Calculated properties

formula & symmetry & functional & CBM effective mass [mₑ] \\
\hline
CsKHgTe & F-43m, #216 & mBJ & 0.42 \\